LDA predicts that LiYTeSe (space group R3m) has a formation energy from the elements of -1.53 eV/atom.
SOGGA11 gives ScPSe (space group I4/mmm) a K0 of 102 GPa.